DFT results

- Ir(111) (clean), band of the antisymmetric Ir-O stretch of O bonded to three Ir (2 modes per cell) at the reacting site after the step RuO4 → RuO3* + O*, lateral cell size 1.0 nm²: PBEsol (remark: such values missed their lab check in r2SCAN+rVV10; the product may have lower forms) intensity-weighted harmonic frequency ΣI_iω_i/ΣI_i 366 cm⁻¹
- hexagonal La2O3 (P-3m1), interstitial H next to interstitial O, charge -1, at a 6-fold site of O, C2h symmetry, local vibrational mode: the highest of 5, a bend or wag of H across its bonds to O and O: r²SCAN (remark: the structure may be metastable in r2SCAN) harmonic vibrational frequency 1283 cm⁻¹, harmonic vibrational frequency (70-site supercell, single k-point) 1276 cm⁻¹, wavenumber ν̃ in the harmonic approximation for ²H on the defect's H site 924 cm⁻¹
- β-Si3N4(0001) covered with NH2 (6.0 nm⁻²) and NH (6.0 nm⁻²), band of the bend of NH bonded to two Si (the highest in wavenumber of 3 such; one mode per cell) at the reacting site after the step N-H* + HfBr4 → N-HfBr3* + HBr, lateral cell size 1.5 nm²: rev-vdW-DF2 (remark: such values missed their lab check in r2SCAN+rVV10; the product may have lower forms) harmonic frequency 1250 cm⁻¹
- Si(100)-(2×1) with the dangling bond of each dimer atom saturated by H, band of the C-C stretch of CH bonded to two C and Ru (mixed with the bend of CH bonded to two C and Ru; the higher in wavenumber of 2 such; 2 modes per cell) at the reacting site after the step Si-H* + RuCp2 → Si-Ru(C5H5)* + CpH, lateral cell size 1.2 nm²: r2SCAN+rVV10 (remark: the product may have lower forms) intensity-weighted harmonic frequency ΣI_iω_i/ΣI_i 1369 cm⁻¹, harmonic wavenumber with deuterium substituted for hydrogen 1339 cm⁻¹
- Ru(0001) (clean), band of the antisymmetric deformation of CH3 bonded to In (4 modes per cell) at the reacting site after the step InMe3 → InMe2* + Me*, lateral cell size 1.0 nm²: r2SCAN+rVV10 (remark: such values missed their lab check in r2SCAN+rVV10; the product may have lower forms) intensity-weighted harmonic frequency ΣI_iω_i/ΣI_i 1427 cm⁻¹, harmonic wavenumber with deuterium substituted for hydrogen 1035 cm⁻¹
- zinc-blende SiGe, (P_Ge–O_i) defect complex, an ordered alloy, charge +1, Cs symmetry, local vibrational mode: the 2nd highest of 7: r²SCAN harmonic vibrational frequency 513 cm⁻¹, harmonic vibrational frequency (64-site supercell, single k-point) 508 cm⁻¹, ω_harm (¹⁶O→¹⁸O at defect O) 503 cm⁻¹, harmonic wavenumber for ²⁸Si → ³⁰Si substitution at a site 1.60 Å from the O atom of the defect 506 cm⁻¹
- 2H-tungsten diselenide (P6_3/mmc, no. 194), (P_Se–Ta_W) defect complex, 2H polytype, at the measured lattice, charge 0, Cs symmetry, local vibrational mode: the 3rd highest of 3, mainly a stretch of Ta-P: HSE06 harmonic vibrational frequency 348 cm⁻¹
- α-cristobalite SiO2(101) with 4.9 single silanols per nm², band of the C-O stretch of CO bonded to Ru (the lower in wavenumber of 2 such; one mode per cell) at the reacting site after the step O-Ru(C5H5)(CO)2* + H2O → O-Ru(OH)(CO)2* + CpH (earlier: RuCpEt(CO)2 binds at O-H and loses Et as C2H6), 1.6 nm² cell: r2SCAN+rVV10 (remark: such values missed their lab check in r2SCAN+rVV10; the product may have lower forms) harmonic frequency 2070 cm⁻¹, harmonic wavenumber with deuterium substituted for hydrogen 2070 cm⁻¹